First-principles data

HfZr3Co4Pt4In4 in No. 215, spins tetrahedral | LDA (remark: doubtful) | total energy relative to the calculation initialised with parallel magnetic moments 13.77 meV per Co atom
CoCu3 in No. 63, spins up-down-up-down | HISS (remark: doubtful: the result may owe much to the strain of another method's geometry) | total energy relative to the calculation initialised with parallel magnetic moments -7.183 meV per Co atom